Simulation summary

With r2SCAN on r2SCAN+rVV10 geometries, we obtain for an isolated slab with 6 metal-atom layers built from bulk P21/c Hf0.5Zr0.5O2 in the (-111) orientation (alternating Hf/Zr cation planes, unpassivated, 1 Zn_Hf + 1 V_O per 44 Å² surface cell, dopants in the top cation layer) (remark: the same calculation in r2SCAN+rVV10 missed its lab check) an E_seg (vs. film center, < 0 favorable) of -1.782 eV per Zn.